Simulation summary

We ran mTASK on K4 Se1 Te1 (P4/mmm) and found that its average electron effective mass is 0.67 m0.
We ran DFT (PBEsol) on Ag2 Cu1 Hf8 Ni1 (I4/mmm) and found that its atomic volume is 18.8 Å3/atom.
When Ag1 Al4 Au4 Sr2 Zn1 (C2/m) is calculated with AM05, the N(E) within ~0.4 eV of EF is 0.338 states/eV per atom.
When Co1 Mn1 (Pmma) (biaxially strained by +1% in the (001) plane) is calculated with PET-OMat-S (machine-learned potential), the minimum optical phonon frequency ω_min at the Γ point (imaginary modes negative) is 155.5 cm-1.